First-principles data

Compound, Space group, Case, Theory, Remark, Result
amorphous GeS2, -, "one N2 molecule, at one cell's lowest site, centred 3.3 Å from the nearest atom of the undisturbed glass, closest contact N to Ge 2.98 Å", PBE0-D3(BJ) on r2SCAN+rVV10 geometries, not checked against measurements; a learned potential made the glass, "ΔE_sol (free gas → dissolved state, negative if exothermic) -0.18 eV"
interstitial Ni in amorphous ZnSnO3, -, "net charge +3, Fermi energy at midgap, cell average over ground-state sites", HSE06 on r2SCAN geometries, not checked against measurements; a learned potential made the glass; charge or spin leaves the guest in some cells, insertion energy relative to an isolated Ni atom -5.13 eV
interstitial Co in amorphous MgAl2O4, -, "net charge +1, Fermi energy at midgap, cell average over ground-state sites", HSE06 on r2SCAN geometries, not checked against measurements; a learned potential made the glass, insertion energy relative to an isolated Co atom -2.47 eV
ZrB2, P6/mmm, interstitial tin, optB86b-vdW on r2SCAN geometries, not checked against measurements; may not be converged with the cell's size; it pushes an atom of B off its site, "dissolution energy of Sn, referenced to bulk Sn 11.75 eV"
TaN, P-6m2, bismuth on the tantalum site, RPBE on r2SCAN geometries, not checked against measurements, dissolution energy of Bi with elemental bulk Bi and Ta as reference states 6.83 eV
Al3Ru2, I4/mmm, "potassium on the ruthenium site, element-rich limits at μi = μi(pure element) or where a vacancy formation energy reaches zero, other compounds neglected", r2SCAN meta-GGA, not checked against measurements; may not be converged with the cell's size, heat of solution of bulk potassium at the Ru-rich limit 6.93 eV; heat of solution of bulk potassium at the Al-rich limit 5.02 eV
interstitial Cu in amorphous Ti37Al27C36, -, "relaxed from the largest voids, site-averaged", PBEsol on r2SCAN geometries, "not checked against measurements; a learned potential made the glass; an estimate, as the glass settled further at some sites", dissolution energy relative to bulk Cu -0.14 eV
Au, Fm-3m, "B bound to a monovacancy, B neighboring 5 Au, incl. vacancy formation, μ_B from B2H6 with H2 as product", RPBE on rescaled r2SCAN geometries, not checked against measurements, dissolution energy neglecting zero-point vibrations 2.05 eV; energy of solution corrected for zero-point vibrations using r2SCAN frequencies 1.71 eV
Ni2Al3, P-3m1, "Os on Al's site, the lowest of the inequivalent sites", optB86b-vdW on r2SCAN geometries, not checked against measurements, dissolution energy of Os with elemental bulk Os and Al as reference states 2.38 eV
Ni3Si, Pm-3m, "potassium on the silicon site, element-rich limits at μi = μi(pure element) or where a vacancy formation energy reaches zero, other compounds neglected", RPBE on r2SCAN geometries, not checked against measurements, heat of solution of bulk potassium at the Ni-rich limit 4.95 eV; heat of solution of bulk potassium at the Si-rich limit 6.65 eV
amorphous SnO2 network, -, "one N2 molecule, lowest-energy site in one cell, centered 1.88 Å from the nearest atom of the pristine glass, shortest contact N–O 2.39 Å", r2SCAN+rVV10, "not checked against measurements; a learned potential made the glass; for the intact gas, which may also react with the glass", "ΔE_sol (free gas → dissolved state, negative if exothermic) 2.17 eV; ZPE correction to E_sol 0.08 eV"
TiSi, Pnma, "interstitial P, most stable site, P taken from PH3 with release of H2", r2SCAN+rVV10 on rescaled r2SCAN geometries, not checked against measurements, dissolution energy neglecting zero-point vibrations 2.89 eV; energy of solution corrected for zero-point vibrations using r2SCAN frequencies 2.72 eV